Simulation summary

With MACE-MPA-0 (machine-learned potential), we obtain for intermetallic Mn₄Pd₃Ni [P4/mmm, no. 123] a bulk elastic modulus of 152 GPa.